First-principles data

trigonal Ag2FeGaO4 in P-3m1, no. 164 | HSE06 | theoretical least direct gap: 2.29 eV
monoclinic Cs2AlPu3O12 in C2/m, no. 12 | r2SCAN+U | electrons per atom (filled shells, Cs 5p): 5.9 | band centre from the valence band top (filled shells, Cs 5p): -6.69 eV | electrons per atom (filled shells, Al 3p): 0.6 | band centre from the valence band top (filled shells, Al 3p): -4.42 eV | electrons per atom (filled shells, Pu 6d): 1.6 | band centre from the valence band top (filled shells, Pu 6d): -3.50 eV